Calculated properties

Ni-decorated Σ5(001) twist GB in fcc-Cu, solute in place of Cu, solute density per area 1.56 nm⁻² by r²SCAN (remark: the solute's site lies off the boundary plane) -> d_min(Ni-Cu) 2.45 angstrom, Bader charge of the Ni solute -0.08 e, normal expansion relative to the clean grain boundary -0.01 angstrom